{"formula": "P63/mmc Ti2AlC(0001) on P42/mnm FeGa3(111)", "xc": "r²SCAN+rVV10", "remark": "this method failed a lab check: work of separation", "ideal work of separation [J m-2]": 3.94}
{"formula": "Nb3Zr on amorphous Al2O3", "xc": "r²SCAN with HSE06 band edges", "remark": "a learned potential made the glass; doubtful", "hole barrier height [eV]": 4.636}
{"formula": "film of BaAu2P4 (001) on GaAs (110)", "xc": "r²SCAN+rVV10", "shortest nearest-neighbor distance across the interface [Å]": 2.35}
{"formula": "In2AsP with an a-Si0.8Tm0.2O1.9 overlayer", "xc": "r²SCAN with hybrid band edges", "remark": "a learned potential made the glass; this method failed its lab check; 4f levels left out", "conduction band offset (insulator relative to the semiconductor) [eV]": 4.36, "valence band offset (hole barrier) [eV]": 3.303}